DFT results

formula  system  method  remark  result
β-Si3N4(0001) with 6.0 NH2 and 6.0 NH per nm²  etch step (*N)2GeF2 + HF(g) → (*N)GeF3···*NH (HF adding across the Ge-N back bond; once the site has reacted with 1 HF; Ge in place of the reacting Si atom; the site also has a dative bond to *NH2), 1.50 nm² cell  ωB97M-V//r2SCAN+rVV10  not checked against measurements  E<sub>ads</sub> of the reactant prior to reaction (more negative = stronger binding) -0.75 eV; energy change from the separated reactants to the product -0.55 eV; product energy relative to the isolated reactants, at the most favourable site found -0.68 eV
Pbcn TiO<sub>2</sub> (100) slab model (α-PbO<sub>2</sub> prototype, 6 cation layers, no substrate)  indexed on a 4.5 × 5.5 × 4.9 Å cell, with 1 HF taken up on each face per 27 Å² cell  PBEsol on r2SCAN+rVV10 geometries  not checked against measurements; these methods wrongly put other TiO2 phases below rutile  energy relative to bulk rutile (P42/mnm) and isolated HF at 0 K 40.8 meV per cation; ΔE<sub>bulk</sub> of the parent crystal vs. rutile (P42/mnm) -23.0 meV per cation